ωB97M-V/SMD//B3LYP-D4 predicts that the aqueous cleavage of the Hf-N bond of Hf(NH2)3-NHHf(NH2)3 (a cluster model of a nitrogen-rich nitride of Hf) by HCl (microsolvated by 3 additional H2O, c(preassociated etchant) = 1 mol/L, entering ligand first adds to the metal center) (remark: this method missed its lab check; includes the metal's uptake of water; the metal may hold too few waters; forms with a further bridge, which can be much lower, were left out) has a relative Gibbs energy of the pre-reactive complex (25 °C, separated reactants as zero) of -424.3 kJ mol⁻¹, a relative free energy of the pre-cleavage intermediate carrying a new non-aqua ligand on the metal (25 °C, sum of isolated reactants set to zero) of -455.0 kJ mol⁻¹ and a G(product complex) − G(separated reactants) at 25 °C of -399.6 kJ mol⁻¹.